First-principles data

Q: What does DFT (r2SCAN) give for niobium on the tin site in Cu3Au-type Ni3Sn (1 out of 8)?
A: The D(E) averaged from about 0.4 eV below to about 0.4 eV above E_F is 0.606 states/eV per atom.

Task: estimate the hybrid DFT (HSE06) result for Te substituting for Se (site 1 of 6) in a sheet of WMo4S4Se6 (1 in 12) (remark: doubtful).
Answer: electron affinity (EA) 4.0 eV